At the r2SCAN level, an O atom (bonded to 2 In and 2 Zn at 2.01 to 2.19 Å) in amorphous InGaZnO4 of low density (5.24 g/cm³) (defect-free, quenched sample 6) (remark: such values missed their lab check; a learned potential made the glass; the sign means little, as η is near 1) shows a nuclear quadrupole coupling constant C_Q of ¹⁷O of -1.79 MHz and a quadrupole asymmetry parameter η of 0.91.